First-principles data

Calculations on the V_O–C complex in IrO2 (space group P42/mnm, no. 136) (C adjacent to 3 Ir and 1 O) with r2SCAN (remark: rough, from a coarse k-mesh) yield a defect relaxation volume of 1.9 Å³.

Calculations on substitutional vanadium on the Al site in wurtzite AlN (space group P63mc, no. 186) (lowest-energy configuration for each charge state) with DD-r²SCAN (remark: not checked against measurements) yield a defect relaxation volume for q = 0 of 3.7 Å³, a slope of the defect formation energy versus biaxial strain in the (001) plane (tensile positive) for charge state 0 of -109 meV/% and a formation energy change per unit tensile strain under [100] uniaxial stress, defect charge 0 of -39 meV/%.

Calculations on a S-vacancy complex in Si-I (lowest-energy configuration for each charge state) with DD-r²SCAN (remark: the spin is unsure) yield a defect relaxation volume for q = 0 of -22.1 Å³, a minimum dE_f/dε over defect orientations for biaxial tensile strain in the (001) plane, charge state 0 of 77 meV/%, a (dE_f/dε_∥)_max over orientations, (001) biaxial strain, tension positive, q = 0 of 220 meV/%, a rate of change of the formation energy with uniaxial-stress tensile strain along [110], q = 0, lowest value over orientations of 4 meV/% and a strain derivative of the defect formation energy for uniaxial stress along [110] (tensile strain positive), charge state 0, maximum over defect orientations of 202 meV/%.

Calculations on H in an interstitial position paired with substitutional P on the Te site in cubic ZnTe (lowest-energy configuration for each charge state) with DD-r²SCAN (remark: not checked against measurements) yield a defect relaxation volume for q = 0 of -4.3 Å³, a slope of the defect formation energy versus biaxial strain in the (001) plane (tensile positive) for charge state 0 of 12 meV/%, a rate of change of the formation energy with uniaxial-stress tensile strain along [110], q = 0, lowest value over orientations of -3 meV/% and a strain derivative of the defect formation energy for uniaxial stress along [110] (tensile strain positive), charge state 0, maximum over defect orientations of 15 meV/%.